DFT results

Task: estimate the r2SCAN ΔSCF on r2SCAN+rVV10 geometries result for a surface Ti atom (bonded to 5 N and H, and to B of the adsorbate; 0.1 Å below the adsorbate-free surface's top heavy atom) beside the adsorbed product of the step BH3 → BH2* + H* on clean TiN(100) slab (adsorbate coverage of 0.86 per nm²) (remark: its lab check passed, but had no case like this; its calibration, in a metal, may not carry over; the product may have lower forms).
Answer: binding energy of the Ti 2p3/2 photoemission line (zero at the Fermi level, calibrated using one measured line) 454.86 eV